{"formula": "Gd₃Si₂", "sg": "P4/mbm, tetragonal", "xc": "DFT-LDA", "average DOS within approximately ±0.2 eV of the Fermi level [states/eV per atom]": 0.959, "spin polarisation in the vicinity of the Fermi level [%]": -2.22, "largest atomic spin magnetic moment [μ_B]": 7.074}
{"formula": "Sc₂GeS", "sg": "P3m1, trigonal", "xc": "OFR2", "average DOS within approximately ±0.2 eV of the Fermi level [states/eV per atom]": 0.610}
{"formula": "La₂BiAs", "sg": "P4/mmm, tetragonal", "case": "at 2 GPa", "xc": "SCAN+rVV10", "average DOS within approximately ±0.2 eV of the Fermi level [states/eV per atom]": 0.087}
{"formula": "Rh3Co4Ni", "sg": "Pm", "xc": "SOGGA", "average DOS within approximately ±0.2 eV of the Fermi level [states/eV per atom]": 1.415, "spin polarisation in the vicinity of the Fermi level [%]": -18.71, "largest atomic spin magnetic moment [μ_B]": 1.811}
{"formula": "ordered In₀.₇₅Ga₀.₂₅Te", "sg": "Pmmm, orthorhombic", "case": "-2.4% uniaxial strain along [010]", "xc": "revTPSS", "average DOS within approximately ±0.2 eV of the Fermi level [states/eV per atom]": 0.432}
{"formula": "RaCr₂Bi₂", "sg": "I4/mmm, tetragonal", "xc": "HSE06 hybrid DFT", "average DOS within approximately ±0.2 eV of the Fermi level [states/eV per atom]": 0.333, "largest atomic spin magnetic moment [μ_B]": 3.949}
{"formula": "CoNi4Cu3", "sg": "P2/m", "xc": "r2SCAN meta-GGA", "average DOS within approximately ±0.2 eV of the Fermi level [states/eV per atom]": 0.846, "spin polarisation in the vicinity of the Fermi level [%]": -60.46, "largest atomic spin magnetic moment [μ_B]": 1.997}
{"formula": "PtNi3Si2", "sg": "P-6m2", "xc": "WC", "average DOS within approximately ±0.2 eV of the Fermi level [states/eV per atom]": 0.563}
{"formula": "Au₃SbO₆", "sg": "Cmmm, orthorhombic", "xc": "MS-B86bl", "average DOS within approximately ±0.2 eV of the Fermi level [states/eV per atom]": 0.342}
{"formula": "NdRu2AsP", "sg": "I4mm", "case": "on the lattice of LaRu2AsP", "xc": "HSE06 hybrid DFT", "average DOS within approximately ±0.2 eV of the Fermi level [states/eV per atom]": 0.814, "spin polarisation in the vicinity of the Fermi level [%]": 65.79, "largest atomic spin magnetic moment [μ_B]": 3.545}
{"formula": "CoAgCuAl", "sg": "Pmmm, orthorhombic", "xc": "r2SCAN meta-GGA", "remark": "doubtful: a missing or small moment may come from starting with too little spin, or none", "average DOS within approximately ±0.2 eV of the Fermi level [states/eV per atom]": 0.517, "Fermi-surface average of v_F [10⁵ m/s]": 3.260}
{"formula": "V₇Mo", "sg": "P4/mmm, tetragonal", "xc": "AM05", "average DOS within approximately ±0.2 eV of the Fermi level [states/eV per atom]": 1.513}
{"formula": "BaAuSn₃", "sg": "I4mm, tetragonal", "xc": "revTPSS", "average DOS within approximately ±0.2 eV of the Fermi level [states/eV per atom]": 0.279}
{"formula": "La₄As₂SbBi", "sg": "P2/m, monoclinic", "case": "+2.4% uniaxial strain along [100], other dimensions held", "xc": "HSE06 hybrid DFT", "average DOS within approximately ±0.2 eV of the Fermi level [states/eV per atom]": 0.055}
{"formula": "LiVPt₂", "sg": "P4/mmm, tetragonal", "xc": "HSE06 hybrid DFT", "average DOS within approximately ±0.2 eV of the Fermi level [states/eV per atom]": 0.448, "Fermi-surface average of v_F [10⁵ m/s]": 7.273}
{"formula": "LaTa₂Ge₂", "sg": "I4/mmm, tetragonal", "case": "+0.75% biaxial strain in the (100) plane", "xc": "DFT (PBEsol)", "average DOS within approximately ±0.2 eV of the Fermi level [states/eV per atom]": 0.336, "E_strain [meV atom⁻¹]": 0.941, "⟨σ_∥⟩ (tension positive) [GPa]": 0.950}
{"formula": "Hf3ZrO2Te2", "sg": "P3m1", "case": "on the lattice of Hf3ZrC2Te2", "xc": "r2SCAN meta-GGA", "average DOS within approximately ±0.2 eV of the Fermi level [states/eV per atom]": 0.543, "G_H [GPa]": 37.82, "aggregate Young's modulus Y (VRH) [GPa]": 102.9, "elastic modulus C11 [GPa]": 162.3, "elastic modulus C12 [GPa]": 105.3, "elastic modulus C13 [GPa]": 84.38}
{"formula": "SrRhIrGe₂", "sg": "I4̄m2, tetragonal", "case": "+0.5% biaxial strain in the (110) plane", "xc": "vdW-DF-cx", "average DOS within approximately ±0.2 eV of the Fermi level [states/eV per atom]": 0.282, "E_strain [meV atom⁻¹]": 0.692, "⟨σ_∥⟩ (tension positive) [GPa]": 1.114}
{"formula": "NbAlCo", "sg": "P63/mmc", "case": "on the lattice of NbRuCo", "xc": "AM05", "average DOS within approximately ±0.2 eV of the Fermi level [states/eV per atom]": 0.499, "largest atomic spin magnetic moment [μ_B]": 0.000}
{"formula": "LaIrPd", "sg": "Imma", "xc": "HISS+SOC", "average DOS within approximately ±0.2 eV of the Fermi level [states/eV per atom]": 0.415}
{"formula": "Pb₂Hg₃S₂Te₃", "sg": "Imm2, orthorhombic", "case": "at 6 GPa", "xc": "HSE06 hybrid DFT", "average DOS within approximately ±0.2 eV of the Fermi level [states/eV per atom]": 0.181}
{"formula": "MgHf3N4", "sg": "Pm-3m", "xc": "HSE06 hybrid DFT", "average DOS within approximately ±0.2 eV of the Fermi level [states/eV per atom]": 0.128, "G_H [GPa]": 186.9, "aggregate Young's modulus Y (VRH) [GPa]": 453.0, "elastic modulus C11 [GPa]": 522.2, "elastic modulus C12 [GPa]": 131.9, "elastic modulus C44 [GPa]": 181.6}
{"formula": "RuPtCoAl₃", "sg": "P4mm, tetragonal", "case": "+1.5% biaxial strain in the (001) plane", "xc": "DFT (PBEsol)", "average DOS within approximately ±0.2 eV of the Fermi level [states/eV per atom]": 0.336, "spin polarisation in the vicinity of the Fermi level [%]": 4.21, "largest atomic spin magnetic moment [μ_B]": 0.350, "E_strain [meV atom⁻¹]": 6.030, "⟨σ_∥⟩ (tension positive) [GPa]": 5.119}
{"formula": "GeTa₂C₂Sn", "sg": "I4̄m2, tetragonal", "xc": "HSE06 hybrid DFT", "average DOS within approximately ±0.2 eV of the Fermi level [states/eV per atom]": 0.677}